Calculated properties

Ga₇AlAs₈ (F4̄3m), Si dopant on an As site, ordered alloy, 16e Wyckoff site, 4-fold Ga coordination, average bond length 2.46 Å / r2SCAN / Bader charge of the Si atom (defect charge -1) -0.20 e
diffusion of the Ni vacancy along the coincidence interface of Si-terminated NiSi2(111) with N-terminated TiN(111), 7:12 coincidence cell, rotation angle 10.9°, TiN strained by -2.8% and -2.8% / r2SCAN (remark: this method missed its lab check; an idealized interface) / migration barrier (along [-101]) 2.55 eV / migration barrier (along [1-21]) 2.55 eV / migration barrier in the easiest direction minus the bulk's 0.33 eV / migration barrier in the easiest direction minus the bulk's, plus the segregation energy -1.55 eV
a-InGaZnO (In:Ga:Zn = 2:1:2), O atom (bonded to 2 Ga and 1 Zn; 3.81 Å from the defect) at an O vacancy holding one H (charge +1; as H on metal; the missing O was bonded to 2 In and 1 Zn; nearest metals In at 2.1 Å, Zn at 2.5 Å, Zn at 2.6 Å, In at 2.7 Å and Zn at 3.2 Å) / HSE06 on r²SCAN geometries (remark: such values missed their lab check; a learned potential made the glass; the sign means little, as η is near 1) / quadrupole coupling C_Q of ¹⁷O 5.20 MHz
a-InGaZnO₄ (6.9 OH/nm²), reaction O-H* + W(NtBu)2(NMe2)2 → O-W(NtBu)2(NMe2)* + HNMe2 (first ligand exchange), in-plane supercell area of 1.16 nm² / transition-state theory on HSE06-D3(BJ)//r²SCAN+rVV10 (remark: r2SCAN+rVV10 missed its lab check on barriers; crowded by its periodic images; one patch of a glass that a learned potential made) / log10 of the rate constant of crossing the barrier in s⁻¹ (from the adsorbed state, 100 °C) 10.6 / log10 of the rate constant of crossing the barrier in s⁻¹ (from the adsorbed state, 200 °C) 10.9 / log10 of the rate constant of crossing the barrier in s⁻¹ (from the adsorbed state, 300 °C) 11.0 / log10 of the rate constant of crossing the barrier in s⁻¹ (from the adsorbed state, 400 °C) 11.1
pristine Mo(110) slab, band of the C-H stretch of CH bonded to two C and two Mo (the lower in wavenumber of 2 such; one mode per cell) at the reacting site after the step aniline → NHPh* + H* (aniline dissociates at a bond to H), in-plane cell area of 1.1 nm² / PBEsol (remark: the product may have lower forms) / mean length of the stretching bonds 1.125 Å
gas-phase protolysis Ni(acac)2 + HN(CH3)2 → Ni(N(CH3)2)(acac) + Hacac, Hacac: acetylacetone (enol), acac: acetylacetonate / collision-limit rate theory on ωB97M-V//ωB97X-D3(BJ) (remark: this method missed its lab check on rates; no saddle was found, and the real rate may be far lower; a ground state's spin is unsure) / log10 of an upper bound on the reaction probability per collision (100 °C, high-pressure limit) -15.6 / log10 of an upper bound on the reaction probability per collision (200 °C, high-pressure limit) -12.1 / log10 of an upper bound on the reaction probability per collision (300 °C, high-pressure limit) -9.9 / log10 of an upper bound on the reaction probability per collision (400 °C, high-pressure limit) -8.3
HfZrO₄ (Pc), O vacancy next to a Ga dopant on a Hf site, polar orthorhombic phase, Hf and Zr in alternate (001) planes, charge -3, on the O site with 2 Hf at 2.04 to 2.14 Å and 1 Zr at 2.17 Å, atom: Hf with 6 O at 2.06 to 2.40 Å and 1 Ga at 2.81 Å, 2.1 Å from the defect / r2SCAN / Bader charge of Hf (ground state) 2.40 e / change in the Bader charge of Hf (from the perfect crystal) -0.27 e
polar orthorhombic (Pca21) HfO2 with La on 3.12% of the cation sites and V on 3.12% of the cation sites, stress-free, one quasi-random Hf30LaVO64 cell / r2SCAN (remark: not checked against measurements) / lattice constant a 5.289 Å / lattice constant b 5.044 Å / lattice constant c 5.078 Å
thermal ALD of Ni2Al3 on Al-terminated Ni2Al3(10-11) from Ni(iPr-amd)2, then Al(N(CH3)2)3, then H2, doses: 10 Pa for 2 s then 100 Pa for 10 s then 100 Pa for 10 s, with 5 s purges, iPr-amd: N,N'-diisopropylacetamidinate / a mean-field microkinetic model on optB88-vdW//rev-vdW-DF2 (worse than guessing on published processes) (remark: this model missed its lab check; the precursor already loosens a ligand as it lands; the model has no sink for the precursor's carbon, so any that stays limits growth; saturation is unsure, as dense layers rebuild the surface; no growth of Ni2Al3, with solid AlN favoured; that may be false, as this functional puts deposition too far uphill) / net Al growth per cycle (100 °C) 0.00 atoms/nm² / net Ni growth per cycle (100 °C) 0.00 atoms/nm² / net Al growth per cycle (300 °C) 0.00 atoms/nm² / net Ni growth per cycle (300 °C) 0.039 atoms/nm²
Mo₃Si (Pm3̄n), Os dopant on a Si site, rich limits from the elemental reference phases or the onset of spontaneous vacancy formation, neglecting secondary compound phases / optB86b-vdW on r²SCAN geometries (remark: not checked against measurements) / solution energy (Mo-rich, Os from bulk Os) 0.52 eV / solution energy (Si-rich, Os from bulk Os) 1.74 eV
Ti(CH₃)Cl₂* dissociation to Ti(CH₃)Cl* + Cl* on the Ti₅Si₃(0001) surface exposing both Si and Ti / rev-vdW-DF2 (remark: this method missed its lab check; the program warned about an electronic state) / activation barrier from the adsorbed reactant 0.38 eV
reaction Si₂H₆* + I* -> SiH₃SiH₂* + HI* on silicon-terminated NbSi₂(101̄2) precovered with 5.2 I/nm², in-plane cell area 1.53 nm² / RPBE//rev-vdW-DF2 (remark: the layer rearranges into a higher form than its reference, and a lower one may exist; the barrier may be too high, as the path starts above the reactants' lowest state) / reverse activation barrier from the separately adsorbed products 3.06 eV
monoclinic Ga₂O₃, Re dopant on a Ga site, 6-fold O-coordinated Ga site, mean distance 2.00 Å, total magnetic moment 2 μB for q = +2 and 3 μB for q = +1 / DD-r²SCAN (remark: the carrier changes its orbital on the way; the host also self-traps holes; from an extrapolated curve; such barriers missed their lab check, and real ones can be far lower) / classical capture barrier from the configuration-coordinate curves (hole capture at charge +1) 0.35 eV
the reactant complex of the gas-phase abstraction Mo((CH3)3CN)2(N(CH3)2)2 + CH3 → Mo(CH3C(CH2)(CH3)N)((CH3)3CN)(N(CH3)2)2 + CH4, doublet / r²SCAN-D4//ωB97X-D3(BJ) (remark: not checked against measurements) / enthalpy at 298 K relative to the separated reactants -8.3 kJ/mol
(101)-oriented alpha-cristobalite SiO₂ with 4.9 Q3 Si-OH surface sites per nm², band of the C-C stretch of CH bonded to two C and Hf (the lower in wavenumber of 2 such; 2 modes per cell) at the reacting site after the step O-Hf(C5H5)2Cl* + H2O → O-Hf(C5H5)2(OH)* + HCl (earlier: HfCp2Cl2 binds at O-H and loses Cl as HCl), in-plane cell area of 1.6 nm² / rev-vdW-DF2 (remark: not checked against measurements; the product may have lower forms) / infrared intensity (per cell, field normal to the surface) 3.2 km/mol
4H-SiC (P63mc) with Pb on 2.78% of the C sites (1.3×10²¹ cm⁻³), periodic array of neutral dopants, site beside 4 Si (hexagonal), at the undoped r2SCAN lattice, site symmetry 3m, no spin-orbit coupling / LAK on r²SCAN geometries (remark: not checked against measurements; another form is close in energy, and other methods may prefer it) / shift on doping of the lowest level into which the valence band edge splits -0.208 eV / spectral weight of the lowest level into which the valence band edge splits 79 % / shift on doping of the second-lowest level into which the valence band edge splits 1.647 eV / spectral weight of the second-lowest level into which the valence band edge splits 14 %
silicon (100) surface, initially bare with p(2×2) buckled dimers, with 13.5 × 10¹⁴ F atoms/cm² adsorbed, removal of one surface atom as SiF2(g), surface area of 1.18 nm² per cell / HSE06//r²SCAN+rVV10 (remark: not checked against measurements; a rebuilt layer, which a real surface needn't reach; an upper bound) / removal energy (at the easiest site found, with any ligands taken from the surface) 1.95 eV
rutile TiO₂, Hg dopant on a Ti site, total spin moment of 0 μB in the 0 charge state and 1 μB in the -1 charge state, with a metastable structure in the -1 charge state / DD-r²SCAN (remark: one charge is never the lowest (negative U); the carrier changes its orbital on the way; depends on the cell's size; the host also self-traps holes; such barriers missed their lab check, and real ones can be far lower) / classical capture barrier from the configuration-coordinate curves (hole capture at charge -1) 1.69 eV
gaseous MoH2Cl4, name: tetrachlorodihydridomolybdenum / B2GP-PLYP-D3(BJ)//ωB97X-D3(BJ) (remark: not checked against measurements; the neutral has a lower form; this method's vertical and adiabatic electronic energies are in an impossible order, so at least one is poor) / adiabatic electron affinity (the anion is rearranged) 3.79 eV
unpassivated (101̄0) face of wurtzite ZnO, ordered monolayer of the carboxylic acid C19H38O2 (R-COOH → RCOO* + H*, R = octadecyl, H* on a surface anion), 3.98 molecules/nm², 2 per cell / optB88-vdW on rev-vdW-DF2 geometries (remark: not checked against measurements) / reaction energy per molecule (from the uncoated surface and the gas, negative if favourable) -4.25 eV
cation–anion codoped Pca2₁ Hf₀.₅Zr₀.₅O₂ (Sc on 3.12% of cation sites, H on 1.56% of anion sites), zero stress, single Zr₁₆Hf₁₅ScO₆₃H SQS, homogeneous polarization switching via Pbcm, O ions crossing the cation planes / r²SCAN+rVV10 / mean travel of the anions relative to the cations 0.698 Å / effective charge of an anion over its travel -2.00 e
a-GaZnO (Ga:Zn = 1:2), O atom (of a hydroxyl; neighbours Ga at 1.94 Å (which has 5 O), Ga at 2.03 Å (6 O), Zn at 2.10 Å (4 O); H at 0.973 Å; 0.97 Å from the defect) at interstitial H (charge +1; as a hydroxyl; nearest metals Ga at 2.5 Å, Zn at 2.6 Å, Zn at 2.7 Å, Ga at 2.8 Å and Zn at 3.0 Å) / LAK on r²SCAN geometries (remark: such values missed their lab check; a learned potential made the glass; includes a lasting rearrangement of the glass) / quadrupole coupling C_Q of ¹⁷O -7.15 MHz / field-gradient asymmetry η 0.40
decomposition of surface-bound CHCHCHCHCH to surface-bound CHCHCCHCH and hydrogen adatom on Rh(100) / harmonic transition-state theory on RPBE//rev-vdW-DF2 / log10 of the forward rate constant in s⁻¹ (200 °C) 12.0 / log10 of the forward rate constant in s⁻¹ (300 °C) 12.2 / log10 of the forward rate constant in s⁻¹ (400 °C) 12.4 / log10 of the backward rate constant in s⁻¹ (300 °C, per site at unit coverages) 7.7
a-InGaZnO (In:Ga:Zn = 3:1:1), In atom (bonded to 6 O; 3.50 Å from the defect) at interstitial H (charge +1; as a hydroxyl; nearest metals In at 2.5 Å, Ga at 2.6 Å, Zn at 2.6 Å, In at 2.6 Å and In at 2.7 Å) / r2SCAN (remark: such values missed their lab check, which had only other elements; a learned potential made the glass) / quadrupole coupling C_Q of ¹¹⁵In 275 MHz / field-gradient asymmetry η 0.53
perovskite phase of LaLuO₃, -2% biaxial strain in the (110) film plane, Pnma symmetry / LDA (remark: not checked against measurements) / strain energy relative to the stress-free cell 21.4 meV per formula unit / mean in-plane stress (positive if tensile) -3.5 GPa
missing sulfur atom with 2 added hydrogen atoms near the monolayer-WS₂/amorphous-HfO₂ interface, 1L-WS₂ side of interface 1, defect-interface separation 1.5 Å / r²SCAN+rVV10 (remark: one site in one model; not checked against measurements) / binding energy (positive if bound) relative to 2 separate atoms of interstitial H 0.4 Å into the monolayer WS2 (Fermi level at the CBM of monolayer WS2) 0.44 eV
a-InGaZnO (In:Ga:Zn = 1:1:4), O atom (bonded to 1 Ga and 2 Zn; 2.37 Å from the defect) at interstitial H (charge +1; as a hydroxyl; nearest metals Zn at 2.3 Å, Ga at 2.4 Å, Zn at 2.5 Å, Ga at 2.6 Å and Zn at 3.1 Å) / r2SCAN (remark: not checked against measurements; a learned potential made the glass; includes a lasting rearrangement of the glass; without the cell's charged background, about 0.2 eV higher per unit of positive charge; with the core hole its sign may differ) / initial-state O 1s binding-energy shift (relative to its element's mean in the defect-free film) 0.07 eV / initial-state O 1s binding-energy shift (relative to the same atom without the defect) -0.05 eV
HfO₂ on (001) silicon, added B atom (bonded to 1 O at 1.33 Å and 2 Si at 2.04 to 2.05 Å; 1.1 Å into the Si from the interface) at a Si dangling bond (backed by two Si and one O) with B in place of the Si (charge 0; 1.1 Å into the Si from the interface) in a stack / r²SCAN ΔSCF on HSE06 geometries (remark: atoms' shifts narrowly missed their lab check; one small model of the interface) / core-level B 1s binding energy (from the valence band maximum of Si, calibrated to one measured line) 189.55 eV
Si₄₀C₄₄H₆₀ model of a-SiC:H at 42 at% H, reaction Si-Si + CH3OH → Si-OCH3 + H-Si of one molecule with one Si-Si bond, selected typical bond: 2.47 Å, target Si coordination: 3 C and 1 Si, leaving Si coordination: 3 C and 1 Si, angles to the bond at the leaving atom: 94°, 119°, 126° / r²SCAN+rVV10 (remark: this method missed its lab check on reaction energies; the glass is a bond-switching model) / reaction energy (from the free gas and the empty glass, negative if favourable) 0.70 eV
short-circuited Ru(0001)/Hf₀.₅Zr₀.₅O₂(111)/Ru(0001) capacitor with a polar Pca2_1 film, 6 cation planes thick, ordered alloy, hcp Ru strained to fit the film, single domain, polarization counted from cubic fluorite, with Ga in place of all the outermost cations and 1/2 O removed for each outermost cation at its top interface, polarized toward the top interface / r²SCAN+rVV10 (remark: not checked against measurements) / mean out-of-plane polar cation-anion offset in the bulk 0.17 Å
Si dangling bond (backed by three C) with N in place of the Si near the interface of nitrided SiO2 on the polar faces of 4H-SiC, d = 0.7 Å into 4H-SiC, interface 1, 4H-SiC (0001) (Si face)/nitrided SiO₂ / HSE06 (remark: one site in one model; not checked against measurements) / passivation reaction energy (negative if exothermic) exchanging atoms with N2 molecules and Si (Fermi level at mid-gap of 4H-SiC) 3.22 eV
the gas-phase ion-pair formation e⁻ + CuCp(C2H4) → Cu(C2H4)⁺ + Cp⁻ + e⁻ / CCSD(T)//ωB97X-D3(BJ) (remark: not checked against measurements) / thermochemical threshold energy at 0 K 8.32 eV